Relaxed structures from a DFT study of InMe3 adsorbed on bare TiC(100)

They can include metastable forms and reference structures, such as a clean host or a free molecule. Learned potentials proposed many of the starting structures, and made any amorphous part.

A slab (C55H9InTi52), relaxed in r2SCAN+rVV10 with the first 52 atoms held:
117
Lattice="11.0156 0 0 0 11.0156 0 0 0 28" pbc="T T F"
C 0 0 5
Ti 2.118 0.424 5
C 4.237 0.847 5
Ti 6.355 1.271 5
C 8.473 1.695 5
Ti 10.592 2.118 5
C 1.695 2.542 5
Ti 3.813 2.966 5
C 5.931 3.389 5
Ti 8.05 3.813 5
C 10.168 4.237 5
Ti 1.271 4.66 5
C 3.389 5.084 5
Ti 5.508 5.508 5
C 7.626 5.931 5
Ti 9.745 6.355 5
C 0.847 6.779 5
Ti 2.966 7.203 5
C 5.084 7.626 5
Ti 7.203 8.05 5
C 9.321 8.473 5
Ti 0.424 8.897 5
C 2.542 9.321 5
Ti 4.66 9.745 5
C 6.779 10.168 5
Ti 8.897 10.592 5
Ti 0 0 7.16
C 2.118 0.424 7.16
Ti 4.237 0.847 7.16
C 6.355 1.271 7.16
Ti 8.473 1.695 7.16
C 10.592 2.118 7.16
Ti 1.695 2.542 7.16
C 3.813 2.966 7.16
Ti 5.931 3.389 7.16
C 8.05 3.813 7.16
Ti 10.168 4.237 7.16
C 1.271 4.66 7.16
Ti 3.389 5.084 7.16
C 5.508 5.508 7.16
Ti 7.626 5.931 7.16
C 9.745 6.355 7.16
Ti 0.847 6.779 7.16
C 2.966 7.203 7.16
Ti 5.084 7.626 7.16
C 7.203 8.05 7.16
Ti 9.321 8.473 7.16
C 0.424 8.897 7.16
Ti 2.542 9.321 7.16
C 4.66 9.745 7.16
Ti 6.779 10.168 7.16
C 8.897 10.592 7.16
Ti 2.114 0.415 9.31
C 4.236 0.848 9.32
Ti 6.354 1.272 9.29
C 8.473 1.695 9.319
Ti 10.593 2.115 9.299
C 1.694 2.542 9.321
Ti 3.813 2.966 9.293
C 5.931 3.389 9.318
Ti 8.049 3.813 9.291
C 10.168 4.236 9.316
Ti 1.272 4.659 9.292
C 3.389 5.084 9.319
Ti 5.508 5.507 9.292
C 7.625 5.93 9.316
Ti 9.745 6.353 9.294
C 0.849 6.781 9.328
Ti 2.964 7.208 9.303
C 5.085 7.626 9.319
Ti 7.201 8.049 9.288
C 9.322 8.474 9.324
Ti 0.433 8.906 9.316
C 2.539 9.321 9.335
Ti 4.656 9.745 9.3
C 6.779 10.168 9.315
Ti 8.901 10.593 9.3
C 0.002 11.013 9.335
Ti 4.241 0.854 11.393
Ti 8.466 1.698 11.393
Ti 1.698 2.545 11.396
Ti 5.931 3.39 11.396
Ti 10.165 4.234 11.393
Ti 3.39 5.085 11.397
Ti 7.626 5.928 11.393
Ti 0.844 6.759 11.401
Ti 5.092 7.62 11.392
Ti 9.302 8.465 11.39
Ti 6.778 10.169 11.39
Ti 11.004 0.017 11.457
C 2.128 0.438 11.512
C 6.356 1.275 11.499
C 10.588 2.134 11.489
C 3.816 2.968 11.499
C 8.048 3.813 11.498
C 1.271 4.66 11.502
C 5.51 5.507 11.499
C 9.736 6.348 11.482
C 2.976 7.19 11.5
C 7.204 8.047 11.5
C 0.418 8.889 11.519
Ti 2.566 9.32 11.474
C 4.683 9.75 11.48
C 8.884 10.595 11.49
H 3.553 9.519 13.575
H 10.755 0.867 13.678
In 0.595 9.077 13.873
C 10.674 0.004 14.347
H 0.178 6.362 14.326
C 2.777 9.167 14.263
H 9.655 7.204 14.533
H 3.082 8.18 14.612
H 9.618 10.874 14.571
C 10.726 7.267 14.722
H 2.805 9.876 15.096
H 0.187 0.302 15.258
H 10.897 7.293 15.8

A slab (C55H9InTi52), relaxed in r2SCAN+rVV10 with the first 52 atoms held:
117
Lattice="11.0156 0 0 0 11.0156 0 0 0 28" pbc="T T F"
C 0 0 5
Ti 2.118 0.424 5
C 4.237 0.847 5
Ti 6.355 1.271 5
C 8.473 1.695 5
Ti 10.592 2.118 5
C 1.695 2.542 5
Ti 3.813 2.966 5
C 5.931 3.389 5
Ti 8.05 3.813 5
C 10.168 4.237 5
Ti 1.271 4.66 5
C 3.389 5.084 5
Ti 5.508 5.508 5
C 7.626 5.931 5
Ti 9.745 6.355 5
C 0.847 6.779 5
Ti 2.966 7.203 5
C 5.084 7.626 5
Ti 7.203 8.05 5
C 9.321 8.473 5
Ti 0.424 8.897 5
C 2.542 9.321 5
Ti 4.66 9.745 5
C 6.779 10.168 5
Ti 8.897 10.592 5
Ti 0 0 7.16
C 2.118 0.424 7.16
Ti 4.237 0.847 7.16
C 6.355 1.271 7.16
Ti 8.473 1.695 7.16
C 10.592 2.118 7.16
Ti 1.695 2.542 7.16
C 3.813 2.966 7.16
Ti 5.931 3.389 7.16
C 8.05 3.813 7.16
Ti 10.168 4.237 7.16
C 1.271 4.66 7.16
Ti 3.389 5.084 7.16
C 5.508 5.508 7.16
Ti 7.626 5.931 7.16
C 9.745 6.355 7.16
Ti 0.847 6.779 7.16
C 2.966 7.203 7.16
Ti 5.084 7.626 7.16
C 7.203 8.05 7.16
Ti 9.321 8.473 7.16
C 0.424 8.897 7.16
Ti 2.542 9.321 7.16
C 4.66 9.745 7.16
Ti 6.779 10.168 7.16
C 8.897 10.592 7.16
C 0.001 0.001 9.316
Ti 2.119 0.424 9.292
C 4.237 0.848 9.319
Ti 6.354 1.273 9.292
C 8.473 1.696 9.316
Ti 10.593 2.119 9.291
C 1.695 2.542 9.318
Ti 3.813 2.965 9.293
C 5.931 3.389 9.321
Ti 8.048 3.817 9.299
C 10.169 4.237 9.319
Ti 1.272 4.66 9.29
C 3.39 5.084 9.32
Ti 5.512 5.516 9.309
C 7.624 5.934 9.335
Ti 9.741 6.354 9.3
C 0.847 6.779 9.315
Ti 2.97 7.202 9.3
C 5.087 7.626 9.335
Ti 7.193 8.041 9.316
C 9.319 8.472 9.324
Ti 0.425 8.898 9.288
C 2.541 9.321 9.319
Ti 4.662 9.739 9.303
C 6.777 10.166 9.328
Ti 8.897 10.594 9.293
Ti 0 0.004 11.393
Ti 4.236 0.846 11.397
Ti 8.476 1.698 11.393
Ti 1.695 2.541 11.396
Ti 5.928 3.386 11.396
Ti 10.176 4.233 11.393
Ti 3.385 5.077 11.393
Ti 0.848 6.778 11.39
Ti 9.339 8.482 11.39
Ti 2.534 9.327 11.392
Ti 6.782 10.188 11.4
C 2.116 0.425 11.499
C 6.355 1.272 11.502
C 10.594 2.118 11.498
C 3.81 2.963 11.5
C 8.054 3.798 11.49
C 1.27 4.656 11.499
C 5.498 5.493 11.512
Ti 7.637 5.914 11.456
C 9.757 6.352 11.49
C 2.943 7.197 11.481
Ti 5.06 7.627 11.473
C 7.208 8.058 11.518
C 0.422 8.9 11.5
C 4.65 9.757 11.5
C 8.905 10.599 11.482
H 4.067 7.434 13.581
H 7.896 5.072 13.675
In 7.028 7.872 13.872
C 7.969 5.933 14.349
C 4.847 7.78 14.268
H 7.441 10.584 14.334
H 8.983 9.744 14.531
H 9.024 6.084 14.577
H 4.548 8.767 14.625
C 7.912 9.679 14.725
H 4.823 7.069 15.099
H 7.439 5.626 15.256
H 7.746 9.649 15.804

A slab (C55H9InTi52), relaxed in r2SCAN+rVV10 with the first 52 atoms held:
117
Lattice="11.0156 0 0 0 11.0156 0 0 0 28" pbc="T T F"
C 0 0 5
Ti 2.118 0.424 5
C 4.237 0.847 5
Ti 6.355 1.271 5
C 8.473 1.695 5
Ti 10.592 2.118 5
C 1.695 2.542 5
Ti 3.813 2.966 5
C 5.931 3.389 5
Ti 8.05 3.813 5
C 10.168 4.237 5
Ti 1.271 4.66 5
C 3.389 5.084 5
Ti 5.508 5.508 5
C 7.626 5.931 5
Ti 9.745 6.355 5
C 0.847 6.779 5
Ti 2.966 7.203 5
C 5.084 7.626 5
Ti 7.203 8.05 5
C 9.321 8.473 5
Ti 0.424 8.897 5
C 2.542 9.321 5
Ti 4.66 9.745 5
C 6.779 10.168 5
Ti 8.897 10.592 5
Ti 0 0 7.16
C 2.118 0.424 7.16
Ti 4.237 0.847 7.16
C 6.355 1.271 7.16
Ti 8.473 1.695 7.16
C 10.592 2.118 7.16
Ti 1.695 2.542 7.16
C 3.813 2.966 7.16
Ti 5.931 3.389 7.16
C 8.05 3.813 7.16
Ti 10.168 4.237 7.16
C 1.271 4.66 7.16
Ti 3.389 5.084 7.16
C 5.508 5.508 7.16
Ti 7.626 5.931 7.16
C 9.745 6.355 7.16
Ti 0.847 6.779 7.16
C 2.966 7.203 7.16
Ti 5.084 7.626 7.16
C 7.203 8.05 7.16
Ti 9.321 8.473 7.16
C 0.424 8.897 7.16
Ti 2.542 9.321 7.16
C 4.66 9.745 7.16
Ti 6.779 10.168 7.16
C 8.897 10.592 7.16
Ti 2.113 0.423 9.301
C 4.237 0.847 9.318
Ti 6.355 1.271 9.293
C 8.473 1.694 9.32
Ti 10.591 2.115 9.3
C 1.695 2.543 9.32
Ti 3.814 2.966 9.292
C 5.931 3.389 9.318
Ti 8.05 3.812 9.291
C 10.168 4.237 9.316
Ti 1.271 4.659 9.29
C 3.39 5.083 9.317
Ti 5.508 5.506 9.29
C 7.627 5.931 9.319
Ti 9.744 6.36 9.302
C 0.846 6.78 9.326
Ti 2.967 7.202 9.293
C 5.084 7.626 9.315
Ti 7.207 8.051 9.299
C 9.323 8.475 9.335
Ti 0.413 8.904 9.316
C 2.54 9.322 9.325
Ti 4.663 9.746 9.29
C 6.779 10.168 9.32
Ti 8.905 10.586 9.31
C -0.001 11.013 9.335
Ti 4.236 0.849 11.395
Ti 8.468 1.697 11.394
Ti 1.7 2.549 11.393
Ti 5.931 3.388 11.396
Ti 10.167 4.236 11.393
Ti 3.394 5.084 11.394
Ti 7.621 5.923 11.392
Ti 0.857 6.761 11.396
Ti 5.087 7.624 11.39
Ti 2.562 9.319 11.393
Ti 6.774 10.172 11.393
Ti 0.003 0.022 11.464
C 2.131 0.433 11.495
C 6.352 1.273 11.499
C 10.588 2.136 11.487
C 3.814 2.967 11.499
C 8.046 3.813 11.499
C 1.274 4.661 11.501
C 5.507 5.505 11.498
C 9.74 6.341 11.496
C 2.973 7.196 11.481
C 7.181 8.045 11.483
Ti 9.3 8.463 11.469
C 0.432 8.892 11.519
C 4.66 9.745 11.501
C 8.883 10.602 11.512
H 10.882 0.948 13.637
H 8.349 8.244 13.602
In 0.204 9.025 13.871
C 0.251 0.176 14.314
C 9.205 8.203 14.285
H 1.786 6.803 14.429
H 2.805 8.246 14.485
H 1.267 0.459 14.587
H 9.322 7.164 14.595
C 1.823 7.847 14.746
H 8.902 8.809 15.144
H 10.622 0.233 15.196
H 1.707 7.883 15.832

A slab (C55H9InTi52), relaxed in r2SCAN+rVV10 with the first 52 atoms held:
117
Lattice="11.0156 0 0 0 11.0156 0 0 0 28" pbc="T T F"
C 0 0 5
Ti 2.118 0.424 5
C 4.237 0.847 5
Ti 6.355 1.271 5
C 8.473 1.695 5
Ti 10.592 2.118 5
C 1.695 2.542 5
Ti 3.813 2.966 5
C 5.931 3.389 5
Ti 8.05 3.813 5
C 10.168 4.237 5
Ti 1.271 4.66 5
C 3.389 5.084 5
Ti 5.508 5.508 5
C 7.626 5.931 5
Ti 9.745 6.355 5
C 0.847 6.779 5
Ti 2.966 7.203 5
C 5.084 7.626 5
Ti 7.203 8.05 5
C 9.321 8.473 5
Ti 0.424 8.897 5
C 2.542 9.321 5
Ti 4.66 9.745 5
C 6.779 10.168 5
Ti 8.897 10.592 5
Ti 0 0 7.16
C 2.118 0.424 7.16
Ti 4.237 0.847 7.16
C 6.355 1.271 7.16
Ti 8.473 1.695 7.16
C 10.592 2.118 7.16
Ti 1.695 2.542 7.16
C 3.813 2.966 7.16
Ti 5.931 3.389 7.16
C 8.05 3.813 7.16
Ti 10.168 4.237 7.16
C 1.271 4.66 7.16
Ti 3.389 5.084 7.16
C 5.508 5.508 7.16
Ti 7.626 5.931 7.16
C 9.745 6.355 7.16
Ti 0.847 6.779 7.16
C 2.966 7.203 7.16
Ti 5.084 7.626 7.16
C 7.203 8.05 7.16
Ti 9.321 8.473 7.16
C 0.424 8.897 7.16
Ti 2.542 9.321 7.16
C 4.66 9.745 7.16
Ti 6.779 10.168 7.16
C 8.897 10.592 7.16
C 0.009 0 9.34
Ti 2.124 0.431 9.291
C 4.237 0.849 9.318
Ti 6.363 1.275 9.287
C 8.473 1.696 9.315
Ti 10.581 2.123 9.284
C 1.699 2.542 9.319
Ti 3.812 2.963 9.289
C 5.924 3.386 9.331
Ti 8.046 3.815 9.291
C 10.162 4.237 9.316
Ti 1.27 4.661 9.284
C 3.391 5.077 9.333
Ti 5.504 5.503 9.3
C 7.625 5.929 9.32
Ti 9.739 6.353 9.292
C 0.848 6.785 9.332
Ti 2.97 7.2 9.295
C 5.087 7.622 9.321
Ti 7.2 8.044 9.286
C 9.326 8.474 9.327
Ti 0.417 8.908 9.322
C 2.541 9.325 9.346
Ti 4.674 9.738 9.284
C 6.784 10.164 9.313
Ti 8.895 10.592 9.292
Ti 10.999 0.046 11.404
Ti 4.293 0.821 11.363
Ti 8.469 1.695 11.39
Ti 1.652 2.576 11.363
Ti 5.941 3.385 11.408
Ti 10.151 4.242 11.386
Ti 3.39 5.087 11.409
Ti 7.623 5.925 11.396
Ti 0.856 6.729 11.378
Ti 5.094 7.617 11.397
Ti 9.284 8.459 11.394
Ti 2.609 9.319 11.39
Ti 6.796 10.162 11.382
C 6.37 1.262 11.483
C 10.578 2.129 11.487
C 8.042 3.812 11.505
C 1.258 4.67 11.487
C 5.51 5.504 11.502
C 9.74 6.347 11.503
C 2.971 7.199 11.519
C 7.206 8.043 11.502
C 4.681 9.731 11.487
C 8.884 10.605 11.492
C 2.134 0.434 11.617
C 3.809 2.956 11.616
C 0.414 8.903 11.599
C 0.052 9.138 13.074
H 10.069 8.748 13.41
H 0.014 10.21 13.411
In 2.926 1.625 13.672
H 0.762 8.67 13.771
H 5.435 0.534 14.064
H 0.977 3.549 14.057
C 4.525 0.552 14.662
C 1.325 2.705 14.651
H 0.49 2.028 14.831
H 4.203 10.545 14.855
H 4.722 1.063 15.605
H 1.718 3.07 15.601

A slab (C55H9InTi52), relaxed in r2SCAN+rVV10 with the first 52 atoms held:
117
Lattice="11.0156 0 0 0 11.0156 0 0 0 28" pbc="T T F"
C 0 0 5
Ti 2.118 0.424 5
C 4.237 0.847 5
Ti 6.355 1.271 5
C 8.473 1.695 5
Ti 10.592 2.118 5
C 1.695 2.542 5
Ti 3.813 2.966 5
C 5.931 3.389 5
Ti 8.05 3.813 5
C 10.168 4.237 5
Ti 1.271 4.66 5
C 3.389 5.084 5
Ti 5.508 5.508 5
C 7.626 5.931 5
Ti 9.745 6.355 5
C 0.847 6.779 5
Ti 2.966 7.203 5
C 5.084 7.626 5
Ti 7.203 8.05 5
C 9.321 8.473 5
Ti 0.424 8.897 5
C 2.542 9.321 5
Ti 4.66 9.745 5
C 6.779 10.168 5
Ti 8.897 10.592 5
Ti 0 0 7.16
C 2.118 0.424 7.16
Ti 4.237 0.847 7.16
C 6.355 1.271 7.16
Ti 8.473 1.695 7.16
C 10.592 2.118 7.16
Ti 1.695 2.542 7.16
C 3.813 2.966 7.16
Ti 5.931 3.389 7.16
C 8.05 3.813 7.16
Ti 10.168 4.237 7.16
C 1.271 4.66 7.16
Ti 3.389 5.084 7.16
C 5.508 5.508 7.16
Ti 7.626 5.931 7.16
C 9.745 6.355 7.16
Ti 0.847 6.779 7.16
C 2.966 7.203 7.16
Ti 5.084 7.626 7.16
C 7.203 8.05 7.16
Ti 9.321 8.473 7.16
C 0.424 8.897 7.16
Ti 2.542 9.321 7.16
C 4.66 9.745 7.16
Ti 6.779 10.168 7.16
C 8.897 10.592 7.16
C 0.002 0.001 9.331
Ti 2.124 0.43 9.297
C 4.241 0.849 9.321
Ti 6.351 1.273 9.291
C 8.477 1.698 9.33
Ti 10.591 2.124 9.285
C 1.693 2.543 9.334
Ti 3.818 2.967 9.293
C 5.931 3.389 9.321
Ti 8.044 3.81 9.295
C 10.169 4.23 9.325
Ti 1.276 4.652 9.29
C 3.392 5.083 9.321
Ti 5.508 5.507 9.293
C 7.626 5.932 9.319
Ti 9.74 6.358 9.29
C 0.847 6.784 9.332
Ti 2.971 7.202 9.294
C 5.088 7.625 9.319
Ti 7.196 8.046 9.287
C 9.324 8.471 9.327
Ti 0.416 8.897 9.307
C 2.541 9.318 9.33
Ti 4.671 9.746 9.286
C 6.776 10.168 9.318
Ti 8.891 10.595 9.298
Ti 0.007 0.003 11.373
Ti 4.247 0.848 11.396
Ti 8.446 1.69 11.403
Ti 1.726 2.547 11.408
Ti 5.93 3.391 11.399
Ti 10.156 4.27 11.374
Ti 3.4 5.085 11.396
Ti 7.62 5.927 11.394
Ti 0.863 6.727 11.38
Ti 5.09 7.621 11.397
Ti 9.275 8.461 11.393
Ti 2.604 9.327 11.376
Ti 6.779 10.168 11.391
C 2.137 0.417 11.5
C 6.352 1.274 11.506
C 3.819 2.967 11.506
C 8.042 3.824 11.5
C 1.277 4.672 11.502
C 5.509 5.508 11.502
C 9.743 6.345 11.503
C 2.974 7.199 11.505
C 7.201 8.048 11.503
C 4.665 9.742 11.503
C 8.872 10.592 11.482
C 10.593 2.12 11.574
C 0.418 8.905 11.6
C 0.069 9.162 13.062
H 10.094 8.777 13.421
H 0.015 10.259 13.37
In 10.623 2.094 13.797
H 0.798 8.746 13.772
H 2.339 2.642 14.022
H 7.91 1.539 14.089
C 1.537 2.427 14.732
C 8.71 1.819 14.778
H 1.81 1.532 15.293
H 8.431 2.756 15.263
H 1.452 3.269 15.42
H 8.803 1.038 15.534

The free adsorbate (C3H9In), relaxed in r2SCAN+rVV10:
13
C3H9In
In -0.016 -0.014 -0.003
C -1.228 -1.798 0.217
H -1.357 -2.013 1.28
H -0.744 -2.66 -0.241
H -2.217 -1.666 -0.221
C -0.933 1.949 -0.117
H -2.007 1.908 0.057
H -0.756 2.375 -1.107
H -0.48 2.621 0.613
C 2.146 -0.165 -0.1
H 2.611 0.522 0.609
H 2.493 -1.176 0.11
H 2.488 0.116 -1.098

A slab (C55H9InTi52), relaxed in rev-vdW-DF2 with the first 52 atoms held:
117
Lattice="11.0101 0 0 0 11.0101 0 0 0 27.986" pbc="T T F"
C 0 0 4.998
Ti 2.117 0.424 4.998
C 4.235 0.847 4.998
Ti 6.352 1.27 4.998
C 8.469 1.694 4.998
Ti 10.587 2.117 4.998
C 1.694 2.541 4.998
Ti 3.811 2.965 4.998
C 5.928 3.387 4.998
Ti 8.046 3.811 4.998
C 10.163 4.235 4.998
Ti 1.27 4.658 4.998
C 3.387 5.082 4.998
Ti 5.505 5.505 4.998
C 7.622 5.928 4.998
Ti 9.74 6.352 4.998
C 0.847 6.776 4.998
Ti 2.965 7.199 4.998
C 5.082 7.622 4.998
Ti 7.199 8.046 4.998
C 9.316 8.469 4.998
Ti 0.424 8.893 4.998
C 2.541 9.316 4.998
Ti 4.658 9.74 4.998
C 6.776 10.163 4.998
Ti 8.893 10.587 4.998
Ti 0 0 7.156
C 2.117 0.424 7.156
Ti 4.235 0.847 7.156
C 6.352 1.27 7.156
Ti 8.469 1.694 7.156
C 10.587 2.117 7.156
Ti 1.694 2.541 7.156
C 3.811 2.965 7.156
Ti 5.928 3.387 7.156
C 8.046 3.811 7.156
Ti 10.163 4.235 7.156
C 1.27 4.658 7.156
Ti 3.387 5.082 7.156
C 5.505 5.505 7.156
Ti 7.622 5.928 7.156
C 9.74 6.352 7.156
Ti 0.847 6.776 7.156
C 2.965 7.199 7.156
Ti 5.082 7.622 7.156
C 7.199 8.046 7.156
Ti 9.316 8.469 7.156
C 0.424 8.893 7.156
Ti 2.541 9.316 7.156
C 4.658 9.74 7.156
Ti 6.776 10.163 7.156
C 8.893 10.587 7.156
C 0 -0.001 9.311
Ti 2.117 0.423 9.285
C 4.234 0.846 9.31
Ti 6.352 1.269 9.286
C 8.47 1.696 9.318
Ti 10.585 2.122 9.294
C 1.694 2.541 9.312
Ti 3.81 2.964 9.283
C 5.93 3.389 9.317
Ti 8.053 3.82 9.308
C 10.161 4.235 9.328
Ti 1.267 4.658 9.292
C 3.388 5.082 9.309
Ti 5.509 5.506 9.293
C 7.624 5.926 9.328
Ti 9.735 6.345 9.301
C 0.846 6.776 9.312
Ti 2.964 7.2 9.284
C 5.081 7.622 9.312
Ti 7.2 8.042 9.292
C 9.316 8.469 9.313
Ti 0.423 8.893 9.286
C 2.54 9.316 9.311
Ti 4.657 9.739 9.284
C 6.775 10.162 9.309
Ti 8.894 10.585 9.284
Ti 0.001 0.001 11.388
Ti 4.235 0.844 11.386
Ti 8.467 1.677 11.388
Ti 1.7 2.536 11.385
Ti 5.913 3.38 11.385
Ti 3.388 5.082 11.384
Ti 7.614 5.945 11.45
Ti 0.85 6.78 11.386
Ti 5.075 7.626 11.385
Ti 9.319 8.473 11.386
Ti 2.54 9.317 11.389
Ti 6.773 10.161 11.384
C 2.119 0.422 11.5
C 6.345 1.263 11.483
C 10.596 2.105 11.497
C 3.811 2.961 11.501
C 8.04 3.802 11.514
Ti 10.183 4.232 11.453
C 1.29 4.662 11.484
C 5.493 5.509 11.494
C 9.749 6.366 11.512
C 2.964 7.203 11.5
C 7.195 8.064 11.486
C 0.426 8.895 11.5
C 4.656 9.74 11.499
C 8.893 10.586 11.502
H 0.141 4.398 13.616
H 7.38 6.866 13.636
In 8.201 4.021 13.895
C 10.388 4.017 14.314
C 7.316 6.014 14.334
H 7.57 1.345 14.415
H 6.071 2.307 14.491
H 10.678 2.998 14.603
H 6.261 5.877 14.601
C 7.137 2.298 14.752
H 10.441 4.683 15.19
H 7.89 6.324 15.222
H 7.239 2.365 15.845

A slab (C55H9InTi52), relaxed in vdW-DF2 with the first 52 atoms held:
117
Lattice="11.2415 0 0 0 11.2415 0 0 0 28.574" pbc="T T F"
C 0 0 5.103
Ti 2.161 0.433 5.103
C 4.324 0.864 5.103
Ti 6.485 1.297 5.103
C 8.647 1.73 5.103
Ti 10.809 2.161 5.103
C 1.73 2.594 5.103
Ti 3.891 3.027 5.103
C 6.053 3.459 5.103
Ti 8.215 3.891 5.103
C 10.376 4.324 5.103
Ti 1.297 4.755 5.103
C 3.459 5.188 5.103
Ti 5.621 5.621 5.103
C 7.782 6.053 5.103
Ti 9.945 6.485 5.103
C 0.864 6.918 5.103
Ti 3.027 7.351 5.103
C 5.188 7.782 5.103
Ti 7.351 8.215 5.103
C 9.512 8.647 5.103
Ti 0.433 9.079 5.103
C 2.594 9.512 5.103
Ti 4.755 9.945 5.103
C 6.918 10.376 5.103
Ti 9.079 10.809 5.103
Ti 0 0 7.307
C 2.161 0.433 7.307
Ti 4.324 0.864 7.307
C 6.485 1.297 7.307
Ti 8.647 1.73 7.307
C 10.809 2.161 7.307
Ti 1.73 2.594 7.307
C 3.891 3.027 7.307
Ti 6.053 3.459 7.307
C 8.215 3.891 7.307
Ti 10.376 4.324 7.307
C 1.297 4.755 7.307
Ti 3.459 5.188 7.307
C 5.621 5.621 7.307
Ti 7.782 6.053 7.307
C 9.945 6.485 7.307
Ti 0.864 6.918 7.307
C 3.027 7.351 7.307
Ti 5.188 7.782 7.307
C 7.351 8.215 7.307
Ti 9.512 8.647 7.307
C 0.433 9.079 7.307
Ti 2.594 9.512 7.307
C 4.755 9.945 7.307
Ti 6.918 10.376 7.307
C 9.079 10.809 7.307
C 0 -0.001 9.51
Ti 2.162 0.432 9.479
C 4.322 0.864 9.508
Ti 6.486 1.296 9.482
C 8.648 1.732 9.518
Ti 10.807 2.165 9.487
C 1.731 2.594 9.51
Ti 3.889 3.026 9.476
C 6.055 3.46 9.516
Ti 8.221 3.896 9.494
C 10.373 4.323 9.523
Ti 1.296 4.756 9.484
C 3.458 5.188 9.507
Ti 5.623 5.621 9.485
C 7.784 6.05 9.522
Ti 9.941 6.481 9.49
C 0.865 6.919 9.51
Ti 3.026 7.351 9.477
C 5.188 7.783 9.51
Ti 7.351 8.214 9.483
C 9.512 8.648 9.511
Ti 0.432 9.081 9.479
C 2.594 9.512 9.509
Ti 4.755 9.944 9.478
C 6.918 10.375 9.508
Ti 9.081 10.807 9.478
Ti 0.001 0.001 11.621
Ti 4.324 0.861 11.619
Ti 8.646 1.714 11.625
Ti 1.734 2.591 11.619
Ti 6.037 3.453 11.618
Ti 3.457 5.19 11.617
Ti 0.867 6.923 11.617
Ti 5.183 7.784 11.619
Ti 9.514 8.65 11.62
Ti 2.594 9.513 11.621
Ti 6.915 10.374 11.619
C 2.163 0.432 11.729
C 6.478 1.29 11.71
C 10.818 2.153 11.724
C 3.893 3.025 11.731
Ti 10.393 4.325 11.66
C 1.309 4.759 11.716
C 5.611 5.624 11.716
Ti 7.775 6.067 11.65
C 9.951 6.497 11.729
C 3.027 7.353 11.728
C 7.348 8.222 11.723
C 0.434 9.082 11.729
C 4.755 9.945 11.728
C 9.079 10.809 11.731
C 8.214 3.889 11.782
H 0.033 4.697 14.144
H 7.559 6.825 14.242
In 8.402 4.037 14.401
H 7.958 1.238 14.672
H 6.396 2.067 14.832
C 10.636 4.117 14.811
H 11.032 3.105 14.894
H 6.248 5.815 14.888
C 7.326 5.97 14.882
C 7.453 2.111 15.091
H 10.675 4.606 15.789
H 7.668 6.221 15.889
H 7.562 2.089 16.177

A slab (C55H9InTi52), relaxed in rev-vdW-DF2 with the first 52 atoms held:
117
Lattice="11.0101 0 0 0 11.0101 0 0 0 27.986" pbc="T T F"
C 0 0 4.998
Ti 2.117 0.424 4.998
C 4.235 0.847 4.998
Ti 6.352 1.27 4.998
C 8.469 1.694 4.998
Ti 10.587 2.117 4.998
C 1.694 2.541 4.998
Ti 3.811 2.965 4.998
C 5.928 3.387 4.998
Ti 8.046 3.811 4.998
C 10.163 4.235 4.998
Ti 1.27 4.658 4.998
C 3.387 5.082 4.998
Ti 5.505 5.505 4.998
C 7.622 5.928 4.998
Ti 9.74 6.352 4.998
C 0.847 6.776 4.998
Ti 2.965 7.199 4.998
C 5.082 7.622 4.998
Ti 7.199 8.046 4.998
C 9.316 8.469 4.998
Ti 0.424 8.893 4.998
C 2.541 9.316 4.998
Ti 4.658 9.74 4.998
C 6.776 10.163 4.998
Ti 8.893 10.587 4.998
Ti 0 0 7.156
C 2.117 0.424 7.156
Ti 4.235 0.847 7.156
C 6.352 1.27 7.156
Ti 8.469 1.694 7.156
C 10.587 2.117 7.156
Ti 1.694 2.541 7.156
C 3.811 2.965 7.156
Ti 5.928 3.387 7.156
C 8.046 3.811 7.156
Ti 10.163 4.235 7.156
C 1.27 4.658 7.156
Ti 3.387 5.082 7.156
C 5.505 5.505 7.156
Ti 7.622 5.928 7.156
C 9.74 6.352 7.156
Ti 0.847 6.776 7.156
C 2.965 7.199 7.156
Ti 5.082 7.622 7.156
C 7.199 8.046 7.156
Ti 9.316 8.469 7.156
C 0.424 8.893 7.156
Ti 2.541 9.316 7.156
C 4.658 9.74 7.156
Ti 6.776 10.163 7.156
C 8.893 10.587 7.156
C 0.001 0.001 9.322
Ti 2.123 0.429 9.29
C 4.238 0.848 9.314
Ti 6.348 1.272 9.285
C 8.472 1.696 9.322
Ti 10.586 2.122 9.283
C 1.693 2.541 9.325
Ti 3.816 2.965 9.287
C 5.928 3.387 9.314
Ti 8.041 3.809 9.288
C 10.164 4.229 9.318
Ti 1.275 4.651 9.283
C 3.39 5.08 9.314
Ti 5.505 5.504 9.287
C 7.622 5.928 9.313
Ti 9.735 6.354 9.284
C 0.847 6.78 9.325
Ti 2.97 7.197 9.287
C 5.085 7.621 9.313
Ti 7.192 8.042 9.281
C 9.318 8.467 9.32
Ti 0.416 8.893 9.306
C 2.54 9.314 9.323
Ti 4.668 9.741 9.28
C 6.773 10.163 9.312
Ti 8.886 10.589 9.291
Ti 0.006 0.004 11.368
Ti 4.244 0.847 11.388
Ti 8.445 1.689 11.395
Ti 1.722 2.544 11.398
Ti 5.927 3.389 11.39
Ti 10.153 4.265 11.369
Ti 3.397 5.082 11.389
Ti 7.617 5.925 11.387
Ti 0.862 6.726 11.372
Ti 5.087 7.618 11.389
Ti 9.272 8.458 11.385
Ti 2.6 9.322 11.368
Ti 6.775 10.163 11.383
C 2.137 0.418 11.5
C 6.349 1.272 11.505
C 3.817 2.966 11.506
C 8.037 3.822 11.5
C 1.277 4.668 11.5
C 5.506 5.505 11.501
C 9.737 6.342 11.501
C 2.973 7.195 11.504
C 7.196 8.044 11.502
C 4.664 9.737 11.502
C 8.868 10.586 11.48
C 10.588 2.121 11.56
C 0.418 8.899 11.595
C 0.063 9.159 13.058
H 10.073 8.771 13.417
H 0.011 10.265 13.366
In 10.601 2.081 13.804
H 0.795 8.739 13.776
H 7.867 1.521 14.048
H 2.332 2.634 14.034
C 8.675 1.72 14.767
C 1.511 2.505 14.755
H 1.408 3.428 15.341
H 8.773 0.855 15.436
H 1.76 1.671 15.425
H 8.413 2.61 15.355
